{"compound": "Sn interstitial in a-Ta₃N₅", "system": "average of the lowest-energy sites of the cells", "method": "r2SCAN+rVV10 on r2SCAN geometries", "remark": "not checked against measurements; a learned potential made the glass", "E(+4/+2) - E_VBM [eV]": 1.11}